β-tungsten trioxide (Pbcn), 12 GPa by HSE (remark: doubtful: two programs disagree under PBEsol) -> ⟨dNN⟩ 1.774 Å, d_min(W–first shell) 1.749 Å, longest W bond length in the first coordination shell 2.072 Å
Ba2AlTaO6 (barium aluminum tantalate) (Fm-3m) by LDA -> me* 0.85 mₑ
Ta10CoCu (C2/m) by MACE-MPA-0 (machine-learned potential) -> formation energy from the elements 0.1 eV/atom
YTiBr2Cl4 (P1) by rVV10 -> formation energy from the elements -2.0 eV/atom